Calculated properties

At the r²SCAN level, Fr3PbHg2F9 (P-3m1) shows a volume per atom of 20.6 Å^3/atom. According to r²SCAN, Co7Ge3 (C2/m, no. 12) has a volume per atom of 11.5 Å^3/atom.